DFT results

Compound; Functional; Specific resistance [fΩ m²]
S-segregated Σ5(310) GB of Mo (2-fold cell, interstitial position 1); r2SCAN (CP2K, on a learned potential's structure, mesh ang: 28, transmission mesh ang: 130); 0.863